| formula | case | functional | remark | Bader effective charge of molybdenum in the ground state [e] | final-state Bader charge of Mo, including the core-hole charge [e] |
|---|---|---|---|---|---|
| adsorbate-free Mo (110) facet | surface Mo atom (bonded to H and 10 Mo, and to C and Co of the adsorbate; 0.1 Å above the adsorbate-free surface's top heavy atom) beside intact adsorbed CoCp2, adsorption density 0.89 nm⁻² | r2SCAN on r2SCAN+rVV10 geometries | partly dissociated, with a bond stretched by over 18% | 0.22 | -0.23 |